Calculations on Ba2SbTaO6 in P4/mmm with PBE yield a volume per atom of 15.5 Å^3/atom.